Computed values

According to r2SCAN, manganese copper oxide (Mn4CuO8) (space group C2/m) has a net moment of 1.0 μB/atom.
According to PBEsol, the (001) face of intermetallic MnPd10 (space group C2/m) (film thickness 5.9 Å) has a net moment of 0.4 μB/atom.
At the PBEsol level, a (110) film of NiFe (about 10 Å thick ({110} on the underlying cubic axes), with Co for the outermost Fe) shows a net moment of 1.5 μB/atom.
According to r2SCAN, titanium gallium carbide (Ti6Ga2C) (space group Fm-3m) has a net moment of 0.3 μB/atom.
According to r2SCAN, Ni4Ag3 (space group I4/mmm) has a net moment of 0.4 μB/atom.
According to PBEsol, Zn2PbMnO6 (space group R3) has a net moment of 0.3 μB/atom.
At the PBEsol level, the (10-10) surface of HfZr2Co3 (space group P-3m1) (7.7 Å film) (remark: doubtful) shows a net moment of 0.0 μB/atom.
According to LDA, intermetallic UBi2 (space group P4/nmm) (remark: not the ground state) has a net moment of 0.6 μB/atom.
According to r2SCAN+rVV10, the (110) face of intermetallic Ti5Mn4Co (space group P4/mmm) (film thickness 4.2 Å) (remark: doubtful) has a net moment of 0.6 μB/atom.
At the LDA level, vanadium tin sulfide (V2Sn3S10) (space group C2/m) shows a net moment of 0.1 μB/atom.
At the PBEsol level, the (110) face of intermetallic CoCuInBi (space group Pmc21) (film thickness 6.4 Å) shows a net moment of 0.3 μB/atom.
According to LDA+U, paramontroseite VO2 (space group Pnma) has a net moment of 0.3 μB/atom.
At the HSE06 level, the (10-11) surface of BaFe2H6 (space group P6/mmm) (9.2 Å film) shows a net moment of 0.6 μB/atom.
According to PBEsol, the (001) face of intermetallic Fe4PdNi7 (space group P-1) (film thickness 6.1 Å) has a net moment of 1.4 μB/atom.
At the LDA level, barium scandium titanium oxide (Ba3ScTi2O9) (space group P-3m1) shows a net moment of 0.0 μB/atom.
At the r2SCAN level, BrCoSe (space group Pmmn) shows a net moment of 0.0 μB/atom.